Computed values

- an isolated pair of neutral Co and Rb atoms, lowest electronic state found, classical scattering by the repulsive part of the potential, Rb striking Co at rest, by laboratory energy: scalar-relativistic r²SCAN (remark: not checked against measurements) −(1/N)(dE/dx)_n at E = 245 eV 436 eV Å², −(1/N)(dE/dx)_n at E = 735 eV 834 eV Å², −(1/N)(dE/dx)_n at E = 2450 eV 1570 eV Å², −(1/N)(dE/dx)_n at E = 7351 eV 2400 eV Å²
- iron–rhenium neutral-atom pair in isolation, lowest electronic state found, classical scattering by the repulsive part of the potential, Fe striking Re at rest, by laboratory energy: scalar-relativistic r²SCAN (remark: not checked against measurements) −(1/N)(dE/dx)_n at E = 130 eV 179 eV Å², −(1/N)(dE/dx)_n at E = 390 eV 360 eV Å², −(1/N)(dE/dx)_n at E = 1300 eV 711 eV Å², −(1/N)(dE/dx)_n at E = 3900 eV 1190 eV Å²